Simulation summary

Calculations on a Hf atom (bonded to 4 Br, and to 2 O of the surface) of intact adsorbed HfBr4 on surface-hydroxylated m-ZrO$_{2}$($\bar{1}$11) (4.5 OH_br/nm²) (adsorbate coverage of 0.75 per nm²) with r2SCAN ΔSCF on r2SCAN+rVV10 geometries (remark: not checked against measurements; a bond of the surface opens; less sure for a transition metal in a compound) yield a core-level Hf 4f7/2 binding-energy shift (relative to Hf bonded to 4 Br in gaseous HfBr4) of -2.30 eV, an initial-state part of the Hf 4f7/2 shift (relative to Hf bonded to 4 Br in gaseous HfBr4) of -1.27 eV and a final-state (screening) part of the Hf 4f7/2 shift (relative to Hf bonded to 4 Br in gaseous HfBr4) of -1.03 eV.

Calculations on a surface Hf atom (bonded to 4 O and 2 F, and to F of the adsorbate; 1.0 Å below the adsorbate-free surface's top heavy atom) beside intact adsorbed SiF4 on fluorinated (001)-oriented m-HfO$_{2}$ slab with 7.6 bridge-bonded F atoms per nm² (adsorbate coverage of 0.95 per nm²) with PBEsol ΔSCF on r2SCAN+rVV10 geometries (remark: its lab check passed, but had no case like this; one of several forms of this termination; the surface is metastable, as it has a lower form; at best metastable, as a reacted form is lower; less sure for a transition metal in a compound) yield a core-level Hf 4f7/2 binding-energy shift (relative to the substrate's own line) of 0.83 eV.

With RPBE ΔSCF on r2SCAN+rVV10 geometries, we obtain for a Hf atom (bonded to O and 11 C, and to O of the surface) of intact adsorbed Hf(MeCp)2Me(OMe) on Ru(0001), with a quarter layer of O in hcp hollows (2×2) (coverage 0.57 per nm²) (remark: not checked against measurements; at best metastable, as a reacted form is lower; less sure for a transition metal in a compound) a core-level Hf 4f7/2 binding-energy shift (relative to Hf bonded to O and 11 C in gaseous Hf(MeCp)2Me(OMe), after adding the adsorbate-free surface's work function) of 0.17 eV.